Computed values

r2SCAN+rVV10 gives Ba7OTe6 (space group R-3, no. 148) a volume per atom of 39.6 Å³/atom. r2SCAN meta-GGA predicts that La3GaO (space group Pm-3m, no. 221) has an E_form of -1.52 eV atom⁻¹. HSE06 hybrid DFT gives Pb4O7 (space group R-3, no. 148) an E_form of -0.75 eV atom⁻¹. r2SCAN meta-GGA predicts that Sr3SnO (space group P63/mmc) has a K0 of 45 GPa.